Computed values

TASK gives interstitial Ag near the interface of amorphous Al2O3 on amorphous InGaZn4O7 (0.1 Å into the amorphous InGaZn4O7 from interface 1, bonded to 4 O at charge +3, bonded to 4 O + 1 Zn at charge +1) (remark: one site in one model; shallow levels aren't counted; includes a wider rearrangement of the stack; the defect moves or rebonds away from this site) a lowest-formation-energy charge state across the whole amorphous InGaZn4O7 band gap of 1 e. HSE06 predicts that Ga_i point defect near the interface of a-HfO2 on a-InGaZn4O7 (6.8 Å into the amorphous InGaZn4O7 from interface 1, bonded to 5 O at charge +3) (remark: one site in one model; shallow levels aren't counted; includes a wider rearrangement of the stack; the defect moves or rebonds away from this site) has a lowest-formation-energy charge state across the whole amorphous InGaZn4O7 band gap of 3 e.